Calculated properties

| formula | system | theory | remark | net Ni growth per cycle at 400 °C [atoms/nm²] | net Si growth per cycle at 400 °C [atoms/nm²] |
|---|---|---|---|---|---|
| thermal atomic layer deposition of Ni₂Si on the Ni-terminated (100) surface of δ-Ni₂Si (lattice parameters b < a < c) by sequential exposure to Ni(PF₃)₄ and SiH₂Cl₂ | doses: 10 Pa for 2 s then 100 Pa for 10 s, with 5 s purges | a mean-field microkinetic model on RPBE//rev-vdW-DF2 (worse than guessing on published processes) | this model missed its lab check; growth from the precursor alone may be false; some by-products' volatility is assumed; no growth of Ni2Si; that may be false, as this functional puts deposition too far uphill; not yet steady | 0.00 | 0.0082 |